Computed values

GeMoO4 in Cmmm, (310) surface by r2SCAN+U => surface formation energy 1.33 J/m^2
moissanite-6H (CSi) by evGW0 => computed energy gap 3.35 eV; vs measured: band gap = 3.0 eV (6H, 300 K)
ISbSnTe₂(0001) surface in P321 by r2SCAN+rVV10 => ionisation energy 5.42 eV
C₃₂EuN₃₂Ni₈Zn₇ in P4̄2m by r²SCAN => computed energy gap 0.57 eV
Co₃Si in Pmmm by r²SCAN => largest local moment 2.05 μ_B, spontaneous magnetization 1.18 T, abs((N_↑ − N_↓)/(N_↑ + N_↓)) at EF 46 %, energy of the lowest non-ferromagnetic order relative to the ferromagnetic state 20 meV per magnetic atom
BaLiSb in P6₃/mmc by the study of doping limits (r2SCAN, against HSE06's band edges) => n-type doping limit below the conduction band minimum -0.46 eV
Na₃O₆Sr₂Ta in Fddd by r²SCAN => K0 76 GPa
B₃C₃Sc in R3̄c by r²SCAN => K0 173 GPa